- orthorhombic BaH₂, (010) facet, 4.1 Å thick: GGA-PBEsol slab thickness between the outermost nuclei 2.674 Å, shortest interatomic distance 2.628 Å
- K₄PtNiH₄ (#123), (110) facet, 11.4 Å thick: GGA-PBEsol slab thickness between the outermost nuclei 8.645 Å, shortest interatomic distance 1.563 Å
- Cu2SnS3 (Cc), (010) surface, 11.6 Å film: GGA-PBE (remark: doubtful: the cells may differ in a second way, such as a distortion that only some of them made, so their differences needn't come from the stated change) slab thickness between the outermost nuclei 9.765 Å
- monoclinic NaOH, (010) facet, 8.4 Å thick: r²SCAN slab thickness between the outermost nuclei 7.840 Å, shortest interatomic distance 0.960 Å
- BaAlSiH (#156), (11-20) facet, 10.8 Å thick: GGA-PBEsol slab thickness between the outermost nuclei 10.96 Å, shortest interatomic distance 1.671 Å
- ordered LiTa₀.₅Nb₀.₅O₃ (#148), (11-20) facet, 5.2 Å thick: GGA-PBE slab thickness between the outermost nuclei 4.777 Å
- AuYS2 (P3m1), (11-20) surface, 6.6 Å film: GGA-PBE slab thickness between the outermost nuclei 4.993 Å
- Sr₂CoH₆ (#225), (111) facet, 4.3 Å thick: GGA-PBE slab thickness between the outermost nuclei 2.036 Å, shortest interatomic distance 1.622 Å